Task: estimate the DFT-HSE06 result for the point defect F_N in boron nitride (F-43m) (neutral) (remark: from a small supercell, whose images affect the defect strongly).
Answer: distance between F and its nearest B neighbour 1.52 Å and distance from F to each of its 2nd to 4th closest B neighbours 1.93 Å

Task: estimate the DFT-HSE06 result for the point defect F_P in zinc-blende boron monophosphide (F-43m) (charge +1, 1 unpaired electron, F relaxed off the site) (remark: from a small supercell, whose images affect the defect strongly).
Answer: distance r(F–B) to the nearest B (counting atoms neighbouring F or its initial position) 1.46 Å, stretching constant k(F–B) for the nearest B among atoms neighboring F or its starting site 14.3 eV/Å², F–B distance for the 2nd to 4th nearest B atoms among the neighbors of F and of its initial site 2.47 Å and F–B bond-stretching force constant (2nd to 4th closest B atoms among the neighbours of F and of its original site) -0.4 eV/Å²